crystal  space group  method  result  observed
UBi<sub>2</sub>O<sub>6</sub>  P-3m1, no. 164  LDA+U  volume 13.5 Å³/atom  -
YCu  Cmcm  DFT (r2SCAN)  theoretical band gap 0.00 eV  YCu (B2 (CsCl type), Pm-3m): band gap 0 eV (a metal, no gap)